Calculated properties

| Crystal | Space group | System | observed | Theory | Remark | Result |
|---|---|---|---|---|---|---|
| ordered K1.5Na0.5S2O5 | Pm, No. 6 | - | - | DFT-r2SCAN | - | lowest optical phonon at the zone centre (negative if imaginary) -46.96 cm⁻¹; mean electronic relative permittivity 2.452; long-wavelength refractive index (mean over directions) 1.566 |
| potassium silver zinc oxide KAgZn3O4 | Cm, No. 8 | - | - | MACE-MPA-0 (machine-learned potential) | - | lowest optical phonon at the zone centre (negative if imaginary) 39.90 cm⁻¹ |
| PdNi2Ge4 | R-3m | - | - | DFT-r2SCAN | - | lowest optical phonon at the zone centre (negative if imaginary) 78.67 cm⁻¹ |
| GaAl2PBi2 | P3m1 | - | - | DFT-PBEsol | - | lowest optical phonon at the zone centre (negative if imaginary) 29.56 cm⁻¹ |
| TiO2(B) | C2/m | -0.5% uniaxial strain along [010] | unstrained TiO2 (anatase, I41/amd): refractive index 2.54 (at 589 nm, mean of principal indices); unstrained TiO2 (rutile, P42/mnm): electronic permittivity 7 | DFT-PBEsol | - | lowest optical phonon at the zone centre (negative if imaginary) 124.3 cm⁻¹; mean electronic relative permittivity 6.066; long-wavelength refractive index (mean over directions) 2.463 |
| intermetallic AgInGa | Ima2, No. 46 | - | - | DFT-PBEsol | - | lowest optical phonon at the zone centre (negative if imaginary) 41.87 cm⁻¹; electron-phonon coupling constant λ 0.884; electrons' mean free path at 300 K 6.357 nm |
| intermetallic TaZrCrRu | P4mm, No. 99 | - | - | DFT-r2SCAN | - | lowest optical phonon at the zone centre (negative if imaginary) 116.6 cm⁻¹ |
| Zn2HgSe2Te | Cm, No. 8 | - | - | Stillinger-Weber (force field) | - | lowest optical phonon at the zone centre (negative if imaginary) 45.71 cm⁻¹ |
| ZrCu2Hg | Fm-3m | - | - | PBEsol+SOC | - | lowest optical phonon at the zone centre (negative if imaginary) 130.8 cm⁻¹ |
| intermetallic Ti2Ag | I4/mmm, No. 139 | under uniaxial strain of -0.5% in the [001] direction | - | SevenNet-l3i5 (machine-learned potential) | - | lowest optical phonon at the zone centre (negative if imaginary) 106.9 cm⁻¹ |
| Pt3TeS2Se3 | Cm, No. 8 | uniaxial ε_[010] = -3%, ε_⊥ = 0 | - | r²SCAN+D3(BJ) | - | lowest optical phonon at the zone centre (negative if imaginary) 70.67 cm⁻¹ |
| zinc sulfide ZnS | P3m1, No. 156 | +2.4% biaxial strain parallel to (0001) | unstrained ZnS (phase not stated): electronic permittivity 5.13 (single crystal, square of refractive index extrapolated to long wavelength, prism refraction); unstrained ZnS (wurtzite, P63mc): size of the birefringence 0.004 (single crystal, at 1400 nm); unstrained ZnS (zincblende, F-43m): refractive index 2.26 (at 3000 nm) | DFT-PBEsol | - | lowest optical phonon at the zone centre (negative if imaginary) 33.55 cm⁻¹; mean electronic relative permittivity 6.084; long-wavelength refractive index (mean over directions) 2.466; birefringence (extraordinary less ordinary index) -0.026 |
| intermetallic FeIr2Cd3 | P4/mmm, No. 123 | - | - | HISS | not the ground state | lowest optical phonon at the zone centre (negative if imaginary) 79.80 cm⁻¹ |
| Ti2WCu6 | P6/mmm | - | - | PET-MAD-S 1.6 (machine-learned potential) | - | lowest optical phonon at the zone centre (negative if imaginary) 46.28 cm⁻¹ |
| intermetallic TaVMoRu | F-43m, No. 216 | - | - | DFT-PBEsol | - | lowest optical phonon at the zone centre (negative if imaginary) 182.9 cm⁻¹; electron-phonon coupling constant λ 0.253; electrons' mean free path at 300 K 14.23 nm |
| Nb2TiSiC4 | P3m1, No. 156 | under uniaxial strain of +1.6% in the [11-20] direction | - | DFT-PBEsol | - | lowest optical phonon at the zone centre (negative if imaginary) 91.80 cm⁻¹ |